DFT results

When ammonium chloride (R3m, No. 160) is calculated with DFT (r2SCAN), the distance of the first peak above the first inflection is 1.2 eV.